Calculated properties

Crystal, Space group, Case, Method, Remark, Result
orthorhombic Cs2Ag2Br3Cl3, Fmm2, -, HSE06 hybrid DFT, -, calculated band gap 0.00 eV
ScTiN2, Pmmn, -1% uniaxial strain along [010], DFT (PBE), -, calculated band gap 0.00 eV
CsCuMoS4, F-43m, -, vdW-DF-cx, doubtful: it includes the strain energy of another functional's geometry, energy of formation -0.63 eV/atom
monoclinic Li5SbO5, C2/m, under uniaxial strain of +3% in the [001] direction, PET-OMat-S (machine-learned potential), -, "energy relative to the unstrained cell 4.849 meV/atom; uniaxial stress, positive in tension 5.056 GPa"